decomposition of surface-bound CH2C(O)O to surface-bound CHC(O)O and hydrogen adatom on Rh(100) by harmonic transition-state theory on rev-vdW-DF2 (remark: this method missed its lab check on barriers) → log10 of the forward rate constant in s⁻¹ at 200 °C 6.8, log10 of the forward rate constant in s⁻¹ at 300 °C 8.0, log10 of the forward rate constant in s⁻¹ at 400 °C 8.9, log₁₀(k_−1/s⁻¹), reverse step, per site with θ = 1 for each reacting adsorbate, T = 300 °C 7.6
surface reaction Ir(CH2CH)(C2H4)_ads → Ir(C2H4)_ads + CH2CH_ads over Ir(100) by harmonic transition-state theory on rev-vdW-DF2 (remark: this method missed its lab check on barriers) → log10 of the forward rate constant in s⁻¹ at 200 °C 10.2, log10 of the forward rate constant in s⁻¹ at 300 °C 10.6, log10 of the forward rate constant in s⁻¹ at 400 °C 10.9, log₁₀(k_−1/s⁻¹), reverse step, per site with θ = 1 for each reacting adsorbate, T = 300 °C 8.1